Simulation summary

spin-polarised G0W0@HSE06 (with r2SCAN+U's spin-orbit coupling added) run on copper scandium oxide Cu2ScO4 (#15) finished: splitting of the conduction edge between the spins by G0W0 from HSE06 with spin-orbit coupling = 0.00 eV, band gap by G0W0 from HSE06 with spin-orbit coupling = 2.35 eV, margin from the conduction edge up to the lowest empty d level by G0W0 from HSE06 with spin-orbit coupling = 0.00 eV
spin-polarised G0W0@HSE06 (with r2SCAN+U's spin-orbit coupling added) run on titanium vanadium oxide Ti3VO8 (#21) finished: splitting of the conduction edge between the spins by G0W0 from HSE06 with spin-orbit coupling = 0.16 eV, band gap by G0W0 from HSE06 with spin-orbit coupling = 2.58 eV, margin from the conduction edge up to the lowest empty d level by G0W0 from HSE06 with spin-orbit coupling = 0.00 eV
spin-polarised G0W0@HSE06 (with r2SCAN+U's spin-orbit coupling added) run on Cu2Ge3O8 (#12) finished: splitting of the conduction edge between the spins by G0W0 from HSE06 with spin-orbit coupling = 0.00 eV, band gap by G0W0 from HSE06 with spin-orbit coupling = 4.80 eV, margin from the conduction edge up to the lowest empty d level by G0W0 from HSE06 with spin-orbit coupling = 0.00 eV
spin-polarised G0W0@HSE06 (with r2SCAN+U's spin-orbit coupling added) run on LaCu2O4 (C2/c) finished: splitting of the conduction edge between the spins by G0W0 from HSE06 with spin-orbit coupling = 0.05 eV, band gap by G0W0 from HSE06 with spin-orbit coupling = 2.16 eV, margin from the conduction edge up to the lowest empty d level by G0W0 from HSE06 with spin-orbit coupling = 0.00 eV
spin-polarised G0W0@HSE06 (with r2SCAN+U's spin-orbit coupling added) run on Ba2SrY2Cu2PtO10 (#12) finished: splitting of the conduction edge between the spins by G0W0 from HSE06 with spin-orbit coupling = 0.00 eV, band gap by G0W0 from HSE06 with spin-orbit coupling = 4.28 eV, margin from the conduction edge up to the lowest empty d level by G0W0 from HSE06 with spin-orbit coupling = 0.00 eV
spin-polarised G0W0@HSE06 (with r2SCAN+U's spin-orbit coupling added) run on mercury nickel oxide HgNi3O4 (#166) finished: splitting of the conduction edge between the spins by G0W0 from HSE06 with spin-orbit coupling = 0.00 eV, band gap by G0W0 from HSE06 with spin-orbit coupling = 1.48 eV, margin from the conduction edge up to the lowest empty d level by G0W0 from HSE06 with spin-orbit coupling = 3.39 eV
spin-polarised G0W0@HSE06 (with PBEsol+U's spin-orbit coupling added) run on vanadium molybdenum oxide V3MoO6 (#146) finished: splitting of the conduction edge between the spins by G0W0 from HSE06 with spin-orbit coupling = 0.00 eV, band gap by G0W0 from HSE06 with spin-orbit coupling = 2.04 eV, margin from the conduction edge up to the lowest empty d level by G0W0 from HSE06 with spin-orbit coupling = 0.00 eV